DFT results

Compound, System, Theory, Remark, Result
the aqueous cleavage of the Si-O bond of Si(OH)2F-OH by F⁻, "3 further explicit waters, etchant at 1 mol/L, associative path", ωB97M-V/SMD//B3LYP-D4, this method missed its lab check, electronic energy of the pre-reaction complex with respect to the separated reactants -70.0 kJ/mol; electronic energy change from the separated reactants to the first transition state (forming the Si-F bond) -56.8 kJ/mol; ΔE_elec of the intermediate (adduct) vs. separated reactants -83.2 kJ/mol; electronic energy of TS2 (Si-O bond cleavage and H transfer) relative to the separated reactants -3.6 kJ/mol; ΔE_elec of the product complex vs. separated reactants -83.4 kJ/mol
aqueous cleavage of the Si-N bond of Si(NHSiH3)3-NH2 (a cluster model of silicon nitride) by water (helped by NH4⁺), "3 additional explicit water molecules, 1 M etchant, associative mechanism", ωB97M-V/SMD//B3LYP-D4, this method missed its lab check, electronic energy of the pre-reaction complex with respect to the separated reactants -38.8 kJ/mol; ΔE_elec of the intermediate (adduct) vs. separated reactants -76.8 kJ/mol; electronic energy of the silicon–nitrogen bond cleavage transition state (TS2) referenced to the infinitely separated reactants -65.0 kJ/mol; ΔE_elec of the product complex vs. separated reactants -91.3 kJ/mol
reaction in which H₂O₂ oxidizes the Si-Si bond of the silicon model cluster Si(OH)₃-SiH₃ in water, "reactants plus 4 explicit H2O, etchant conc. 1 M, multistep oxidative route", ωB97M-V/SMD//B3LYP-D4, this method missed its lab check, "electronic energy of the pre-reaction complex with respect to the separated reactants -49.2 kJ/mol; E_elec rel. to isolated reactants (TS1, Si-O formation/H transfer) 14.7 kJ/mol; ΔE_elec of the intermediate (adduct) vs. separated reactants 7.0 kJ/mol; electronic energy of the second transition state relative to the separated reactants (Si-O forms, Si-Si breaks, O-O breaks and 2 H transfers) 35.2 kJ/mol; ΔE_elec of the product complex vs. separated reactants -600.5 kJ/mol"
splitting of Ge(OH)₃-OSiH₃ (model cluster for the oxide of SiGe) at its Ge–O bond with H₂PO₄⁻ as the etchant in aqueous medium, "3 additional explicit water molecules, 1 M etchant, associative mechanism", ωB97M-V/SMD//B3LYP-D4, this method missed its lab check, electronic energy of the pre-reaction complex with respect to the separated reactants -60.1 kJ/mol; electronic energy change from the separated reactants to the first transition state (forming the Ge-O bond) -47.0 kJ/mol; ΔE_elec of the intermediate (adduct) vs. separated reactants -65.2 kJ/mol; electronic energy of TS2 (Ge-O bond cleavage and H transfer) relative to the separated reactants -28.5 kJ/mol; ΔE_elec of the product complex vs. separated reactants -52.6 kJ/mol
cleavage of the Si–O bond in SiH₃-OH by aqueous H₃PO₄, "3 additional explicit water molecules, 1 M etchant, associative mechanism", ωB97M-V/SMD//B3LYP-D4, this method missed its lab check, "electronic energy of the pre-reaction complex with respect to the separated reactants -33.0 kJ/mol; ΔE_el(separated reactants → TS1, Si–O formation + 2 H transfers) 4.5 kJ/mol; ΔE_elec of the intermediate (adduct) vs. separated reactants -31.8 kJ/mol; ΔE_elec of the product complex vs. separated reactants -41.5 kJ/mol"
hydrolytic cleavage of the silicon–carbon bond in Si(CH₂SiH₃)₂(OH)-CH₂SiH₃ (a molecular model for SiC or SiCO) by liquid water, "pure water, 3 explicit water molecules added, direct reaction, no adduct formed", ωB97M-V/SMD//B3LYP-D4, this method missed its lab check, "electronic energy of the pre-reaction complex with respect to the separated reactants -34.0 kJ/mol; electronic energy of the transition state relative to the separated reactants (Si-O forms, Si-C breaks and H transfer) 145.4 kJ/mol; ΔE_elec of the product complex vs. separated reactants -113.0 kJ/mol"
Ge-H cleavage by H2O(l) in Ge(OH)₃-H, "3 additional explicit water molecules, pure water, associative mechanism", ωB97M-V/SMD//B3LYP-D4, this method missed its lab check, "electronic energy of the pre-reaction complex with respect to the separated reactants -40.8 kJ/mol; ΔE_el(separated reactants → TS1, Ge–O formation + 2 H transfers) 26.9 kJ/mol; ΔE_elec of the intermediate (adduct) vs. separated reactants 22.0 kJ/mol; E_elec of the Ge–H cleavage/H-transfer transition state TS2 relative to the sum of the isolated reactant energies 98.7 kJ/mol; ΔE_elec of the product complex vs. separated reactants -23.5 kJ/mol"
splitting of the Si–N linkage of Si(OSiH₃)(NH₂)₂-NHSiH₃ (a molecular model of silicon oxynitride) by a molecule of H₃PO₄ in aqueous media, "3 additional explicit water molecules, 1 M etchant, associative mechanism", ωB97M-V/SMD//B3LYP-D4, this method missed its lab check, "electronic energy of the pre-reaction complex with respect to the separated reactants -68.7 kJ/mol; electronic energy change from the separated reactants to the first transition state (forming the Si-O bond) -74.9 kJ/mol; electronic energy change from the separated reactants to the first intermediate (adduct) -116.8 kJ/mol; electronic energy change from the isolated reactants to transition state 2 (hydrogen transfer) -101.7 kJ/mol; relative electronic energy of the second intermediate (adduct, separated reactants set to zero) -144.2 kJ/mol; E_elec of the Si–O bond-forming transition state TS3 relative to the sum of the isolated reactant energies -122.1 kJ/mol"
the aqueous cleavage of the Mo-O bond of MoO2(OH)-OMoO2OH (a cluster model of MoO3) by HF2⁻ with NH4⁺, "3 further explicit waters, etchant at 1 mol/L, its parts already together, a path on which the metal first binds the new group", ωB97M-V/SMD//B3LYP-D4, "this method missed its lab check; includes the metal's uptake of water; the metal may hold too few waters; forms with a further bridge, which can be much lower, were left out", "electronic energy of the pre-reaction complex with respect to the separated reactants -72.9 kJ/mol; E_elec rel. to isolated reactants (TS1, Mo-F formation/H transfer) -59.0 kJ/mol; ΔE_elec (separated reactants → INT, bond intact, new metal-bound group other than H2O) -81.8 kJ/mol; electronic energy change from the separated reactants to the second transition state, in which the Mo–O bond is cleaved and 2 H transfers take place -49.9 kJ/mol; ΔE_elec of the product complex vs. separated reactants -59.1 kJ/mol"
H₃O⁺-assisted cleavage of the B–O bond by HF in water for the B(OH)₂-OB(OH)₂ cluster model of B₂O₃, "reactants plus 3 explicit H2O, preformed etchant complex conc. 1 M, associative mechanism", ωB97M-V/SMD//B3LYP-D4, this method missed its lab check, "electronic energy of the pre-reaction complex with respect to the separated reactants -35.3 kJ/mol; ΔE_el(separated reactants → TS1, B–F formation + 3 H transfers) -9.2 kJ/mol; electronic energy change from the separated reactants to the first intermediate (adduct) -63.7 kJ/mol; electronic energy ΔE of the second TS (transfer of 2 H) measured from the separated reactants -37.3 kJ/mol; relative electronic energy of the second intermediate (adduct, separated reactants set to zero) -49.3 kJ/mol; ΔE_el of the B–O bond-breaking transition state TS3 vs. separated reactants -42.8 kJ/mol"
the aqueous oxidation of the Si-Ge bond of Si(OSiH3)3-GeH3 (a cluster model of SiGe under its native oxide) by H2O2, "3 further explicit waters, etchant at 1 mol/L, multistep oxidation", ωB97M-V/SMD//B3LYP-D4, this method missed its lab check, "electronic energy of the pre-reaction complex with respect to the separated reactants -32.4 kJ/mol; ΔE_el(separated reactants → TS1, Si–O formation + 4 H transfers) 31.8 kJ/mol; ΔE_elec of the intermediate (adduct) vs. separated reactants 29.9 kJ/mol; electronic energy of the second transition state relative to the separated reactants (Ge-O forms, Si-Ge breaks, O-O breaks and 2 H transfers) 49.9 kJ/mol; ΔE_elec of the product complex vs. separated reactants -511.9 kJ/mol"
aqueous Si-N bond scission in Si(NHSiH₃)₂(NH₂)-NHSiH₃ (a cluster representing silicon nitride) by HF in the presence of H₃O⁺, "reactants plus 3 explicit H2O, preformed etchant complex conc. 1 M, associative mechanism", ωB97M-V/SMD//B3LYP-D4, this method missed its lab check, "electronic energy of the pre-reaction complex with respect to the separated reactants -92.6 kJ/mol; ΔE_el(separated reactants → TS1, Si–F formation + 3 H transfers) -83.6 kJ/mol; electronic energy change from the separated reactants to the first intermediate (adduct) -140.3 kJ/mol; electronic energy change from the isolated reactants to transition state 2 (hydrogen transfer) -129.0 kJ/mol; relative electronic energy of the second intermediate (adduct, separated reactants set to zero) -163.0 kJ/mol; ΔE_el of the Si–N bond-breaking transition state TS3 vs. separated reactants -122.4 kJ/mol"
Si cluster model Si(SiH₃)₃-H undergoing Si-H oxidation by aqueous ClO⁻, "reactants plus 3 explicit H2O, etchant conc. 1 M, multistep oxidative route", ωB97M-V/SMD//B3LYP-D4, this method missed its lab check, "electronic energy of the pre-reaction complex with respect to the separated reactants -32.8 kJ/mol; electronic energy change from the separated reactants to the first transition state (forming the Si-O bond) -7.4 kJ/mol; ΔE_elec of the intermediate (adduct) vs. separated reactants -12.5 kJ/mol; electronic energy of the second transition state relative to the separated reactants (H-O forms, Si-H breaks and O-Cl breaks) 40.7 kJ/mol; ΔE_elec of the product complex vs. separated reactants -427.1 kJ/mol"
hydrolysis of the Si–N bond in the silicon nitride cluster model Si(NH₂)₃-NHSi(NH₂)₃ by water in aqueous solution, "3 additional explicit water molecules, pure water, associative mechanism", ωB97M-V/SMD//B3LYP-D4, this method missed its lab check, "electronic energy of the pre-reaction complex with respect to the separated reactants -60.2 kJ/mol; electronic energy change from the separated reactants to the first transition state (forming the Si-O bond) 13.3 kJ/mol; electronic energy change from the separated reactants to the first intermediate (adduct) -78.6 kJ/mol; electronic energy ΔE of the second TS (transfer of 2 H) measured from the separated reactants -13.8 kJ/mol; relative electronic energy of the second intermediate (adduct, separated reactants set to zero) -52.3 kJ/mol; ΔE_el of the Si–N bond-breaking transition state TS3 vs. separated reactants -42.0 kJ/mol"
wet chemical oxidation of the Ge-Si bond in SiGe (cluster model GeH₂(SiH₃)-SiH₃) by aqueous H₂SO₅, "3 additional explicit water molecules, 1 M preassociated etchant, single-step oxidation", ωB97M-V/SMD//B3LYP-D4, this method missed its lab check, "electronic energy of the pre-reaction complex with respect to the separated reactants -23.4 kJ/mol; electronic energy of the transition state relative to the separated reactants (Ge-O forms, Si-O forms, Ge-Si breaks, O-O breaks and 2 H transfers) 83.3 kJ/mol; ΔE_elec of the product complex vs. separated reactants -476.9 kJ/mol"
aqueous oxidation of the Si-Si bond of Si(GeH3)(SiH3)(OH)-SiH3 (a cluster model of SiGe) by peracetic acid, "reactants plus 3 explicit H2O, etchant conc. 1 M, multistep oxidative route", ωB97M-V/SMD//B3LYP-D4, this method missed its lab check, "electronic energy of the pre-reaction complex with respect to the separated reactants -35.5 kJ/mol; ΔE_el(separated reactants → TS1, Si–O formation + 2 H transfers) 19.3 kJ/mol; electronic energy change from the separated reactants to the first intermediate (adduct) 12.3 kJ/mol; electronic energy change from the isolated reactants to transition state 2 (hydrogen transfer) 22.6 kJ/mol; relative electronic energy of the second intermediate (adduct, separated reactants set to zero) 17.0 kJ/mol; electronic energy of the third transition state relative to the separated reactants (Si-O forms, Si-Si breaks, O-O breaks and 3 H transfers) 42.7 kJ/mol"